Simulation summary

monoclinic Al1 B2 N3 [No. 6], point defect V_B⁰ (site 1 of 4), supercell of 48 atoms by GGA-PBEsol => net spin magnetization integrated over the cell 1 μB, largest local spin magnetic moment μ_spin 0.487 μB
tetragonal Ni-Zn-Ga compound NiZnGa [No. 131], point defect Fe_Ni, 12.5% Fe-doped by LDA => mean density of states in a window of roughly ±0.4 eV centred on EF 0.403 states/eV per atom